Simulation summary

[RPBE] Al diffusion in bulk bcc Mo (remark: the same calculation in r2SCAN missed its lab check): relative energy of substitutional Al, referenced to the most stable Al state there = 0.00 eV, energy of the Al–vacancy pair on the Mo lattice sites above the Al ground-state configuration there = 2.67 eV